DFT results

Calculations on TiNbAl6 [P4/mmm] with PET-OMat-S (machine-learned potential) (remark: without LO-TO splitting) yield a highest Γ-point phonon frequency of 350 1/cm.
With PET-OMAD-S+D3(BJ) (machine-learned potential), we obtain for SnGeS2Se2 [Pm] (+2.4% strain along the [001] axis, no transverse cell relaxation) (remark: without LO-TO splitting) a highest Γ-point phonon frequency of 319 1/cm.
With PET-MAD-S 1.6 (machine-learned potential), we obtain for TaNbN [P4/nmm] (remark: without LO-TO splitting) a highest Γ-point phonon frequency of 609 1/cm.
With MACE-MPA-0+D3(BJ) (machine-learned potential), we obtain for Pb2HfTiO6 [P4mm] (remark: without LO-TO splitting) a highest Γ-point phonon frequency of 738 1/cm.